DFT results

| compound | symmetry | theory | atomic volume [Å^3/atom] |
|---|---|---|---|
| Mg2TiGeO6 | R3 | SevenNet-0 (machine-learned potential) | 10.3 |